First-principles data

At the MS-B86bl level, SrAg₂GaGe in #44 shows a density of states within about 0.2 eV of the Fermi level of 0.374 states/eV per atom.